- Hf2HgO12Sr3Zr2 (P1): a fit to the RPA's screening (on r²SCAN's bands) inverse range of the dielectric screening 1.42 Å⁻¹
- InSn2SbO8 (C2/m): r2SCAN meta-GGA G-modulus 94 GPa, modulus of elasticity 245 GPa
- Gd2O7Po2 (Fd-3m): r2SCAN meta-GGA (remark: the magnetic order is undecided) net magnetization 0.00 μB per atom
- MgBeSi (P63/mmc): r2SCAN meta-GGA mean atomic volume 15.5 Å^3/atom
- DyWN3 (Pna21): r²SCAN with independent particles and G0W0's gap, where absorption reaches 1 per μm (remark: by direct transitions alone, 0.20 eV above the indirect gap) photon energy at α = 1 × 10⁴ cm⁻¹ 2.15 eV
- AlBaLaO4 (P212121), temperature: 600: Boltzmann equation in the hybrid HSE06 HSE06 lattice thermal conductivity κ_lat at 600 K, averaged over x, y and z 1.3 W m⁻¹ K⁻¹, lowest directional lattice thermal conductivity at 600 K from the Boltzmann transport equation with HSE06 1.26 W m⁻¹ K⁻¹, ratio of κL along the most conductive direction to that along the least conductive at 600 K (Boltzmann transport, HSE06) 1.05, HSE06-BTE average phonon linewidth normalized by frequency at 600 K 6.58 %, off-diagonal fraction κOD/κL at 600 K from phonon Boltzmann transport at the HSE06 level 44.42 %
- Al7AsSc (P4/nmm), no spin: r2SCAN meta-GGA heat of formation -0.25 eV/atom
- SmNiH3 (Cmcm), (111) surface: r2SCAN meta-GGA E_vac − EF 3.38 eV
- Fe3Ho2Si5 (P4/mnc), wavelength: 250, thickness: 10: r²SCAN, for the best-conducting or the mean polarisation (remark: above a zero of ε1 at 0.55 eV that is too damped to count) ħω_p of the lowest plasmon (most conductive polarisation or polarisation average) 19.02 eV
- CuHgInTe4Zn (I-4), temperature: 900, bands: hse06, carriers: holes, doping: 19: strained cells' levels (r²SCAN, without spin-orbit coupling) deformation potential constant for holes 2.4 eV
- Pb4STe3 (R-3m), temperature: 600, bands: hse06, carriers: holes, doping: 19: strained cells' stresses (r²SCAN+rVV10) P-wave modulus (AMSET input) 85 GPa
- AlCo2Ga (Fm-3m): r2SCAN meta-GGA mean atomic volume 11.5 Å^3/atom
- Ag3Cd3Ga11Te20 (P1): r²SCAN+rVV10 K0 34 GPa
- Al4BaIrSi2 (P4/mmm): r2SCAN meta-GGA net magnetization 0.00 μB per atom
- Cl2PtSnTe2 (R-3m): r²SCAN+rVV10 mean atomic volume 28.8 Å^3/atom
- SrIrO4 (Cm): r2SCAN meta-GGA heat of formation -1.47 eV/atom
- GdFeNi4 (Cmmm), (021) surface: r2SCAN meta-GGA E_vac − EF 4.01 eV
- PbHfO4 (Cmmm), temperature: 300, grain: 20: HSE06 hybrid DFT largest principal value of the lattice thermal conductivity tensor at 300 K (HSE06, phonon BTE) 30.60 W m⁻¹ K⁻¹, average isotopically pure lattice thermal conductivity at 300 K (BTE, HSE06) 23.07 W m⁻¹ K⁻¹, fraction of the scattering of heat-carrying phonons arising from four-phonon (4ph) processes in an HSE06 Boltzmann transport calculation at 300 K 4.5 %, Λ50 at 300 K (phonon BTE, HSE06) 49.0 nm, κ_lat (a axis, 300 K, HSE06 BTE) 20.46 W m⁻¹ K⁻¹, b-axis lattice thermal conductivity at 300 K (HSE06, phonon BTE) 17.84 W m⁻¹ K⁻¹
- Rb4S3Te3 (11-1) surface (P1): r²SCAN+rVV10 E_surf 0.30 J m⁻²
- As4BrPr3Sr2 (R-3m): r²SCAN+rVV10 (remark: 4f moments left out) net magnetization 0.00 μB per atom
- GeSe2 (Ibam): r²SCAN+D4 with independent particles and HSE06's gap variation of the optical absorption onset with polarisation 0.15 eV, theoretical maximum solar cell efficiency for a film 500 nm thick 7.3 %, high-frequency dielectric constant ε∞ in the independent-particle approximation 5.85, absorption coefficient at 589 nm 0.02 per μm
- H5Hf4N (R3m): r2SCAN meta-GGA K0 174 GPa
- BiF4Sr3 (P4/mmm): r2SCAN meta-GGA spectral width of the transparent region above the lowest plasmon frequency 1.61 eV, hyperbolic window width ΔE 2.02 eV, chroma C* 74, CIELAB lightness 73, color coordinate a* 9, CIE b* 74
- CsFe8Rb2Te8 (Immm): r2SCAN meta-GGA net magnetization 0.00 μB per atom